At the r2SCAN+rVV10 level, the band of the symmetric Si-Cl stretch of Cl bonded to Si (mixed with the motion of the slab's own bonds; Si-Si stretch of Si bonded to three Cl and Si; one mode per cell) at the reacting site after the step SiCl2(g) + Cl* → SiCl3* (at a surface Si atom) on (2×1) phase of Cl-covered Si(001) (2.4 nm² surface cell) (remark: the product may have lower forms) shows a ⟨d⟩ of the stretching bonds of 2.035 Å and a Cartesian interatomic force constant along the bond of 15.4 eV/Å². According to rev-vdW-DF2, the band of the antisymmetric C-H stretch of CH2 bonded to C and Si (mixed with the antisymmetric C-H stretch of CH2 bonded to two C; one mode per cell) at the reacting site after the step O-H* + Si(nPr)(OMe)3 → O-Si(nPr)(OMe)2* + MeOH on a-SiO2 surface at a coverage of 4.1 OH/nm² (1.5 nm² surface cell) (remark: one small patch, and a learned potential made the glass; the product may have lower forms) has a ⟨d⟩ of the stretching bonds of 1.107 Å.